DFT results

Q: What does LDA give for Zn2MgS3 (space group P3m1) (+3% biaxial strain in the (0001) plane, other dimensions held)?
A: The mean distance to the nearest neighbour is 2.341 Å, the shortest distance from Zn to its first shell of neighbours is 2.314 Å and the longest distance from Zn to its first shell of neighbours is 2.371 Å.